Calculated properties

Q: What does LDA give for monoclinic Al$_2$As$_3$In$_2$N in Pm, #6?
A: The ⟨d⟩ from the N site to its 4 NNs is 2.073 angstrom.

Q: What does PBEsol give for AlGaPN in Pm?
A: The ⟨d⟩ from the N site to its 4 NNs is 1.982 angstrom.

Q: What does PBEsol give for Ga2Al2NSb3 in Pm?
A: The ⟨d⟩ from the N site to its 4 NNs is 2.082 angstrom.

Q: What does PBE give for Ga2AlN2Sb in Cm?
A: The ⟨d⟩ from the N site to its 4 NNs is 2.005 angstrom.

Task: estimate the PBEsol result for monoclinic AlIn$_4$N$_3$Sb$_2$ in Cm, #8.
Answer: ⟨d⟩ from the N site to its 4 NNs 2.106 angstrom

Task: estimate the PBE result for monoclinic Al$_5$GaNP$_5$ in Cm, #8.
Answer: ⟨d⟩ from the N site to its 4 NNs 2.064 angstrom